Simulation summary

We ran r2SCAN+rVV10 on P2Se [P21/m] and found that its energy above the convex hull is 38 meV per atom, its cohesive energy per atom is 3.28 eV per atom and its ρ is 3.67 g cm⁻³.
When dirubidium rhodizonate [C2/m] is calculated with DFT (r2SCAN), the incompressibility is 25 GPa.
When Mg12RhZn6 [R-3] is calculated with DFT (r2SCAN), the Rh 4d contribution to N(E_F) in states per eV per Rh atom is 0.45 and the Zn 3d contribution to N(E_F) in states per eV per Zn atom is 0.005.
We ran DFT (r2SCAN) on TaAl28 [I-43m] and found that its Ta 5d contribution to N(E_F) in states per eV per Ta atom is 1.37 and its Al 3p contribution to N(E_F) in states per eV per Al atom is 0.28.
When Sr2AgO2F2 [I4/mmm] is calculated with DFT (r2SCAN), the Ag 4d contribution to N(E_F) in states per eV per Ag atom is 0.21, the Sr 4d contribution to N(E_F) in states per eV per Sr atom is 0.003, the O 2p contribution to N(E_F) in states per eV per O atom is 0.13 and the F 2p contribution to N(E_F) in states per eV per F atom is 0.00.
We ran DFT (r2SCAN) on Ca2ZnMoO6 [R3] and found that its hole eff. mass (ab plane) is 2.4 m_0 and its hole effective mass along the c axis is 2.2 m_0.
We ran DFT (r2SCAN) on Cu2ZrSeS2 [C2/m] and found that its incompressibility is 52 GPa.
We ran DFT (r2SCAN) on NbCo [Cmcm] and found that its incompressibility is 191 GPa.
We ran DFT (r2SCAN) on ErPdTl [P-62m] and found that its enthalpy of formation is -0.73 eV per atom.
When Hf2VPd9 [P4/mmm] is calculated with DFT (r2SCAN), the ρ is 12.2 g cm⁻³.
We ran DFT (r2SCAN) on CaLaZn4 [F-43m] and found that its plasma frequency ω_p is 4.27 eV, its Fermi-surface rms average of v_F is 5.73 ×10⁵ m/s and its resistivity–mean free path product (ρλ) is 15.8 ×10⁻¹⁶ Ω m².
When BaMg2ZnSe4 [Cmcm] is calculated with r2SCAN+rVV10, the bulk modulus is 54.0 GPa.
When CdSnBi2 [Fm-3m] is calculated with r2SCAN+rVV10, the color coordinate L* is 90, the CIE 1976 a* coordinate is -2, the color parameter b* is -5 and the CIELAB chroma C* is 5.
We ran DFT (r2SCAN) on VMoCo6 [P4/mmm] and found that its Bader partial charge averaged over V sites is 1.13 e, its Bader partial charge averaged over Mo sites is 0.70 e and its Bader partial charge averaged over Co sites is -0.30 e.
When Y2AgAl [Fm-3m] is calculated with DFT (r2SCAN), the volume is 24.1 Å³/atom.
We ran DFT (r2SCAN) on Sc6PdAs2Se3 [C2/m] and found that its Bader partial charge averaged over Sc sites is 1.63 e, its Bader partial charge averaged over Pd sites is -1.81 e, its Bader partial charge averaged over As sites is -1.81 e and its Bader partial charge averaged over Se sites is -1.46 e.
We ran r2SCAN+U+rVV10 on KLiFeCl5 [C2/c] and found that its electron effective mass at 5° from the c axis is 44 m_0.
We ran DFT (r2SCAN) on FeRuIr4 [Cmc21] and found that its density of states at the Fermi level is 0.86 per eV per atom.
When Cu6Zn2Al [C2/m] is calculated with DFT (r2SCAN), the elastic tensor component C46 is -7.1 GPa.
When Ac4O4Se3 [Amm2] is calculated with DFT (r2SCAN), the a-axis hole effective mass is 0.19 m_0, the hole mass along the b-axis is 11 m_0 and the hole effective mass along the c axis is 24 m_0.
When Sr4SbSe2Cl [I4/mmm] is calculated with r2SCAN+rVV10, the volume is 32.0 Å³/atom.
We ran r2SCAN+rVV10 on CsPSeS2 [Immm] and found that its valence-band separation E_v1 − E_v2 is 0.00 eV.
When Ba5Bi3Cl [I4/mcm] is calculated with r2SCAN+rVV10, the energy above the convex hull is 116 meV per atom, the cohesive energy per atom is 3.68 eV per atom, the ρ is 5.87 g cm⁻³ and the ΔH_f (incl. SOC) is -1.435 eV per atom.
We ran DFT (r2SCAN) on LuPt [Pnma] (remark: metallic, and in good metals electrons carry most of the heat) and found that its Pugh's ratio B/G is 3.22, its v_l is 3.40 km s⁻¹, its transverse sound velocity is 1.59 km s⁻¹, its mean sound velocity v_m is 1.79 km s⁻¹, its Debye temp. is 194 K and its κ_L,min is 0.49 W/m·K.
When Sc3Pt4 [R-3] is calculated with DFT (r2SCAN), the elastic tensor component C11 is 181 GPa, the elastic tensor component C12 is 132 GPa, the elastic tensor component C13 is 111 GPa, the elastic tensor component C33 is 252 GPa, the elastic tensor component C44 is 29.9 GPa and the elastic tensor component C14 is 1.8 GPa.
We ran DFT (r2SCAN) on NbVRu2Sb2 [Pm] and found that its density-of-states mass of conduction electrons is 0.69 m_0, its effective density of states at the conduction band edge at 300 K is 1.4e+19 cm^-3, its energy offset of the second conduction band from the first is 0.03 eV, its m_h* is 0.76 m_0, its density of states effective mass of holes is 1.2 m_0 and its N_V (300 K) is 3.3e+19 cm^-3.
We ran hybrid DFT (HSE06) on Fr4AmO5 [C2] and found that its theoretical lowest direct bandgap is 2.18 eV.
When Mg2CrV3O11 [P-1] is calculated with r2SCAN+U, the valence-band hole effective mass at an angle of 11° to the reciprocal axis a* is 40 m_0.
When C9H5ClINO [P21/c] is calculated with r2SCAN+rVV10, the volume is 13.1 Å³/atom.
We ran DFT (r2SCAN) on Ca2RhPtZn [Imm2] and found that its plasma frequency ω_p is 4.46 eV, its Fermi-surface rms average of v_F is 6.70 ×10⁵ m/s, its resistivity–mean free path product (ρλ) is 17.3 ×10⁻¹⁶ Ω m², its minimum plasma frequency is 3.62 eV, its maximum plasma energy ħω_p is 4.95 eV and its resistivity scaling figure of merit ρλ for the best axis is 14.7 ×10⁻¹⁶ Ω m².
When Ca2Ir2P [C2/c] is calculated with DFT (r2SCAN), the worst-axis resistivity scaling figure of merit ρ_0 × λ is 92.8 ×10⁻¹⁶ Ω m².
We ran DFT (r2SCAN) on Ca3La2Au4 [P21/c] and found that its mean atoms-in-molecules (AIM) basin volume for Ca is 14.6 Å^3, its mean atoms-in-molecules (AIM) basin volume for La is 25.3 Å^3 and its mean atoms-in-molecules (AIM) basin volume for Au is 37.0 Å^3.